| formula | space group | system | functional | remark | conduction band minimum below the vacuum level [eV] |
|---|---|---|---|---|---|
| Hf1 S1 Se1 | P2/m | freestanding sheet, N = 3 layers | HSE06@PBE | - | 4.85 |
| CdSb-type ZnSb (010) | - | 7.8 Å thin film | HSE06@PBE | - | 4.24 |
| I8 Mg1 Pb3 | P2/m | freestanding sheet, N = 2 layers | PBEsol+D3 | - | 3.49 |
| MgTiO3 | - | neutral Ti-on-Mg antisite in a sheet, 30-atom cell | HSE06 | doubtful | 1.95 |
| I3 Sb1 | - | freestanding sheet | PBE | - | 4.03 |
| Bi2 Ge1 Te4 | R-3m | freestanding sheet, 1L nanosheet | LDA | - | 4.30 |
| Al2 As1 P1 (010) | Cm | 7.9 Å thin film | PBEsol | - | 4.36 |
| Ge2 Se1 Sn1 Te2 (010) | Cm | 10.4 Å thin film | HSE06@PBE | - | 4.01 |
| S3 Se1 Sn2 | - | neutral Sn on the Se site (Sn_Se) in a sheet, cell size N_atoms = 36 | PBE | doubtful | 5.00 |
| Sb2 Se1 Te2 | R-3m | freestanding sheet, N = 2 layers | HSE06 | - | 4.67 |
| AlN | - | sheet | vdW-DF-cx | - | 2.46 |
| wurtzite AlP (10-10) | - | 6.6 Å thin film | HSE06@PBE | - | 3.63 |
| Ga1 In5 Se1 Te5 | - | freestanding sheet | PBE | - | 4.22 |
| Cd1 S1 Se1 Zn1 (11-20) | R3m | 8.1 Å thin film | PBEsol | - | 4.11 |
| diamond-cubic Ge (001) | Fd-3m | hydrogen-terminated film, 17.1 Å thick | r2SCAN+D3(BJ) | - | 3.56 |
| Ba1 H1 Si1 Tl1 (11-20) | P3m1 | 11.3 Å thin film | HSE06@PBE | - | 3.15 |